Computed values

Ca₂Ni₂GaC(100) surface (Immm, no. 71), 4.0 Å slab; r²SCAN; E_surf: 1.32 J m⁻²
Fe₃Ni₁₃ (P6̄m2, no. 187), substitutional gold impurity at the nickel site (next to 12 Ni), 1 out of 39; mBEEF (remark: doubtful: it includes the strain energy of another functional's geometry); substitution energy: 0.32 eV
WN (Pm-3m), (110) surface, 12.5 Å film; r²SCAN; density of states within about 0.2 eV of the Fermi energy: 0.428 states/eV per atom
RbLaTl₂Br₆ (R3, no. 146), substitutional cesium impurity at the rubidium site, 1 out of 4; DD-RSH-CAM; calculated largest gap near EF: 6.063 eV; calculated energy of the lowest unoccupied state relative to the highest occupied state: 6.063 eV
MgLa₂ZrO₆(010) surface (P2₁/c, no. 14), 11.5 Å slab; r²SCAN; electron affinity (EA): 1.83 eV
CsRbAg₂HfSe₄ (P2, no. 3), neutral cesium vacancy, 36-site supercell, all Δμ = 0 relative to the elemental phases; GGA-PBEsol; formation energy E_f: 3.08 eV
Pt₂Ga₂Al(112̄0) surface (P3̄m1, no. 164), 12.7 Å slab; MS-PBEl; density of states within about 0.2 eV of the Fermi energy: 0.298 states/eV per atom
Hf₂Ti₂VSe₁₀ (C2/m, no. 12); r²SCAN+D3(BJ)-ATM (remark: doubtful: it includes the strain energy of another functional's geometry); heat of formation: -1.29 eV/atom
BZO (I4/mcm, no. 140), substitutional silicon impurity at the oxygen site (4-fold site), 1 out of 24; mTASK; net μ_spin per cell: 1.996 Bohr magnetons; largest on-site spin moment: 0.548 Bohr magnetons
Cs₂ThCl₆(111) surface (Fm3̄m, no. 225), 12.3 Å slab; HSEsol; calculated bandgap energy: 6.57 eV
HfPdZn4 (P4/mmm), neutral Pd-on-Zn antisite (8-fold site), 24-atom cell, from the pure elements; r²SCAN+SOC; formation energy E_f: -0.37 eV
Ti2W5 (R-3m); r²SCAN+SOC; density of states within about 0.4 eV of the Fermi energy: 0.808 states/eV per atom
K₃SiTe₃ (C2/m, no. 12), neutral silicon vacancy, 28-atom supercell; r²SCAN+D3(BJ); calculated largest gap near EF: 1.081 eV; calculated energy of the lowest unoccupied state relative to the highest occupied state: 1.081 eV
aluminium oxide (Pm, no. 6), substitutional nitrogen impurity at the oxygen site (site 8 of 9), 1 out of 18; LDA (remark: doubtful: it includes the strain energy of another functional's geometry); substitution energy: 5.36 eV
Co₄NiIn₅(110) surface (P4/mmm, no. 123), 4.4 Å slab; r²SCAN; E_surf: 0.85 J m⁻²
Y₂AgGe₂ (P4/mbm, no. 127), neutral nitrogen interstitial, 30-atom supercell; r²SCAN; density of states within about 0.4 eV of the Fermi energy: 0.355 states/eV per atom